DFT results

crystal; symmetry; theory; remark; alloy formation energy referenced to the Im3̄m phases of molybdenum and ruthenium [meV/atom]
MoRu₃; Fm3̄m, No. 225; LDA; doubtful: it includes the strain energy of another functional's geometry; -25.90
Mo3Ru; Fm-3m; LDA; doubtful: it includes the strain energy of another functional's geometry; 10.76